First-principles data

When the reaction O-SiH2(NEt2)* → O-SiH2(NHEt)* + CH2=CH2 (alkene elimination; following O-H* + SiH2(NEt2)2 → O-SiH2(NEt2)* + HNEt2; the grafted Si is bonded to one O of the surface) on amorphous SiO2 with 4.1 OH per nm² (1.45 nm² cell) is calculated with r2SCAN+rVV10 (remark: one patch of a glass that a learned potential made), the O-H bond length of the newly formed bond in the product is 1.02 Å and the N-H bond length of the newly formed bond in the product is 1.02 Å.